DFT results

## Ti5Nb in P6/mmm
PET-OMat-S (machine-learned potential) results
shear modulus (Hill average): 35.84 GPa
Young's modulus (Hill average): 97.60 GPa
elastic constant C11: 182.9 GPa
elastic constant C12: 103.3 GPa
elastic constant C13: 64.89 GPa
elastic constant C33: 226.9 GPa

## Sn2MnTe4 in C2/m, No. 12
MACE-MPA-0 (machine-learned potential) results
shear modulus (Hill average): 9.90 GPa
Young's modulus (Hill average): 26.77 GPa
Poisson's ratio (Hill average): 0.352
longitudinal speed of sound in a polycrystal: 2.654 km/s
transverse speed of sound in a polycrystal: 1.268 km/s
elastic Debye temperature: 135.2 K

## K2LiInBr2Cl4 in P1, No. 1
MACE-MPA-0 (machine-learned potential) results
shear modulus (Hill average): 4.61 GPa
Young's modulus (Hill average): 11.78 GPa
Poisson's ratio (Hill average): 0.277
longitudinal speed of sound in a polycrystal: 2.485 km/s
transverse speed of sound in a polycrystal: 1.380 km/s
elastic Debye temperature: 140.7 K

## AlCu3 in Pmmm, No. 47
PET-OMAD-S (machine-learned potential) results
shear modulus (Hill average): 53.71 GPa
Young's modulus (Hill average): 142.1 GPa
Poisson's ratio (Hill average): 0.323
longitudinal speed of sound in a polycrystal: 5.236 km/s
transverse speed of sound in a polycrystal: 2.678 km/s
elastic Debye temperature: 389.4 K
observed: AlCu3 (bcc, Im-3m): Young's modulus 81.4 GPa (polycrystal, 873 K)

## Hf2W3 in R-3m, No. 166
PET-OMAD-S (machine-learned potential) results
shear modulus (Hill average): 52.33 GPa
Young's modulus (Hill average): 143.9 GPa
elastic constant C11: 257.2 GPa
elastic constant C12: 159.9 GPa
elastic constant C13: 148.8 GPa
elastic constant C33: 291.5 GPa

## TiMnRhSn in F-43m, No. 216
PBEsol results
shear modulus (Hill average): 96.67 GPa
Young's modulus (Hill average): 250.5 GPa
elastic constant C11: 324.0 GPa
elastic constant C12: 144.3 GPa
elastic constant C44: 101.5 GPa
Poisson's ratio (Hill average): 0.296

## Sc3Ti3Ru2Al4 in I4/mmm, No. 139
SevenNet-0 (machine-learned potential) results
shear modulus (Hill average): 23.51 GPa
Young's modulus (Hill average): 65.70 GPa
highest zone-centre vibration of the computed cell: 253.2 cm⁻¹
energy of mixing from Sc3RuAl2 and Ti3RuAl2 in the P4/mmm structure: 4.081 meV/atom
Poisson's ratio (Hill average): 0.397
longitudinal speed of sound in a polycrystal: 5.385 km/s

## Ta5NbN6 in P-6, No. 174
PET-OMAD-S (machine-learned potential) results
shear modulus (Hill average): 173.4 GPa
Young's modulus (Hill average): 433.8 GPa
elastic constant C11: 480.1 GPa
elastic constant C12: 210.6 GPa
elastic constant C13: 153.5 GPa
elastic constant C33: 621.8 GPa